[r²SCAN] monoclinic hafnium oxide (space group #14), defect pair of hydrogen at an interstitial site and a zirconium atom occupying a hafnium lattice site: (-1/+1) level relative to the valence band maximum = 3.21 eV
[r²SCAN+rVV10] RhBi2 (space group C2/m): formation energy = -0.2 eV/atom
[r²SCAN] monoclinic bismuth tungstate (0 0 1) surface (space group #12), terminated by Bi over O: surface energy σ = 0.6 J/m2
[HSE] tetragonal ordered Sr0.8Ca0.2O (space group #87), interstitial oxygen (remark: further charges may be stable): (-2/0) level relative to the valence band maximum = 3.22 eV, (-2/0) level's depth below the conduction band minimum = 1.67 eV
[r²SCAN with HSE06 band edges] alumotantite (aluminum tantalate), fluorine atom occupying an oxygen lattice site, Wyckoff 8d, x = 0.23, y = 0.19, z = 0.08 (remark: further charges may be stable): (0/+1) level relative to the valence band maximum = 4.50 eV, (0/+1) level's depth below the conduction band minimum = 0.46 eV
[r²SCAN with HSE06 band edges] BiSc(BO3)2 (space group R-3), interstitial O (remark: further charges may be stable): (0/+1) level relative to the valence band maximum = 0.63 eV, (0/+1) level's depth below the conduction band minimum = 4.50 eV, (-2/0) level relative to the valence band maximum = 1.33 eV, (-2/0) level's depth below the conduction band minimum = 3.80 eV
[r²SCAN with HSE06 band edges] tetragonal Zn3Mg2SeS4 (space group #119), nitrogen atom occupying a sulfur lattice site, 4f position, fractional coordinates 0, 0.5, 0.64: number of singly occupied orbitals in the +2 charge state = 1, number of singly occupied orbitals in the +1 charge state = 0.00, number of singly occupied orbitals in the 0 charge state = 1, number of singly occupied orbitals in the -1 charge state = 0.00
[HSE] Al4SiO8 (space group C2/m), (010) surface, ending in Al4SiO8 over Al4SiO8, from the bulk band edges: ionisation energy = 7.5 eV
[HSE] bixbyite In2O3 (space group Ia-3), Si on In's site next to Ti on In's site: binding energy of the complex (Si(In)^{+1} + Ti(In)^{+1} + h⁺ ⇌ (Si(In)-Ti(In))^{+3}, isolated defects minus complex) = 0.26 eV, binding energy of the complex (Si(In)^{+1} + Ti(In)^{+1} ⇌ (Si(In)-Ti(In))^{+2}, isolated defects minus complex) = 0.14 eV
[DD-RSH-CAM] Y3ScO6 (space group Ia-3), Y on Sc's site: (-1/0) level relative to the valence band maximum = 6.29 eV, (-1/0) level's depth below the conduction band minimum = 0.44 eV, (-2/-1) level relative to the valence band maximum = 6.46 eV, (-2/-1) level's depth below the conduction band minimum = 0.26 eV
[r²SCAN with HSE06 band edges] rhombohedral BaHfB2O6 (space group #167), interstitial oxygen (remark: further charges may be stable): number of singly occupied orbitals in the +1 charge state = 1, number of singly occupied orbitals in the 0 charge state = 0.00, number of singly occupied orbitals in the -2 charge state = 0.00
[r²SCAN+rVV10 with HSE06 band edges] monoclinic CdAg2SiTeSe3 (space group #8), nitrogen atom occupying a selenium lattice site, lattice site 2a (0.85 0 0.7), growth environment most favourable for its incorporation: energy of defect formation with the Fermi level at the gap centre = 2.78 eV
[r²SCAN] orthorhombic NiLaSi2 (0 0 1) surface (space group #63), terminated by NiLaSi2 over NiLaSi2: mean tensile surface stress (τ11 + τ22)/2 = 2.2 N/m
[HSE] SrTe3O8 (space group P42/m), (211) surface, ending in half a plane of O over Te (out of TeO), O (out of TeO), half a plane of O and SrO, from the bulk band edges: EA = 2.8 eV
[r²SCAN with HSE06 band edges] tetragonal ordered Hf0.5Zr0.5O2 (space group #115), fluorine atom occupying an oxygen lattice site, 2g (0, 0.5, 0.2), in the defect's most favourable growth limit (remark: further charges may be stable): formation energy (charge +1, Fermi level at VBM) = -4.59 eV
[r²SCAN+U] orthorhombic Co2SeO3F2 (0 0 1) surface (space group #62), terminated by Se over 2 O (out of O2F2), 2 F (out of O2F2), O and 4 Co: surface energy σ = 0.5 J/m2
[r²SCAN with HSE06 band edges] InAl3P4 (space group P-43m), C on P's site: (-1/0) level relative to the valence band maximum = 0.14 eV, (-1/0) level's depth below the conduction band minimum = 2.27 eV
[r²SCAN with HSE06 band edges] scheelite-type lanthanum arsenate, oxygen monovacancy, growth conditions giving the lowest defect formation energy (remark: further charges may be stable): energy of defect formation with the Fermi level at the gap centre = 0.67 eV
[r²SCAN+rVV10] trigonal NbTeSe (space group #156): layer thickness between outermost atomic planes = 3.46 Å, layer strain upon isolation from the bulk = 0.0 %, center-to-center distance between adjacent layers in the bulk = 6.58 Å, closest interlayer contact distance = 3.75 Å
[r²SCAN with HSE06 band edges] orthorhombic CuBi2KS4 (space group #36), potassium on the bismuth site, site 4a: 0 0.38 0.83 (remark: further charges may be stable): E_ZPL (electron capture, initial charge -1) = 1.16 eV, relaxation energy E_rel (electron capture, initial charge -1) = 0.36 eV, mean phonon energy Eph for capture of an electron by the -1 charge state = 22 meV, lower bound on the HR factor for electron capture at charge -1 = 16.1, classical activation energy for non-radiative electron capture by a centre of charge -1 = 0.44 eV, emission maximum assuming radiative electron capture by a center of charge -1 = 0.80 eV
[r²SCAN] cubic BAs (space group F-43m), Si on B's site next to a vacancy of B: binding energy of the complex (Si(B)^{+1} + V(B)^{0} ⇌ (Si(B)-V(B))^{+1}, isolated defects minus complex) = 0.43 eV, binding energy of the complex (Si(B)^{+1} + V(B)^{-1} ⇌ (Si(B)-V(B))^{0}, isolated defects minus complex) = 0.90 eV, binding energy of the complex (Si(B)^{+1} + V(B)^{-2} ⇌ (Si(B)-V(B))^{-1}, isolated defects minus complex) = 1.18 eV, binding energy of the complex (Si(B)^{+1} + V(B)^{-3} ⇌ (Si(B)-V(B))^{-2}, isolated defects minus complex) = 1.57 eV
[r²SCAN] rhombohedral Ga2CaAs2 (10-11) surface (space group #166), terminated by a half-occupied layer of Ca over As: mean tensile surface stress (τ11 + τ22)/2 = 0.5 N/m
[r²SCAN+rVV10 with HSE06 band edges] monoclinic InCdAgS3 (space group #8), indium monovacancy (remark: further charges may be stable): zero-phonon line (ZPL) for hole capture at q = 0 = 0.98 eV, relaxation energy for hole capture in charge state 0 = 0.91 eV, average vibrational quantum for hole capture by a center of charge 0 = 14 meV, HR factor S, lower limit (h⁺ capture, charge state 0) = 65.6, classical activation energy for non-radiative capture of a hole by the defect with charge 0 = 0.00 eV
[r²SCAN+rVV10] orthorhombic In3AsSe2S (0 1 0) surface (space group #31), terminated by In over Se: filled surface-state level above Ev = 0.16 eV, mean tensile surface stress (τ11 + τ22)/2 = 0.4 N/m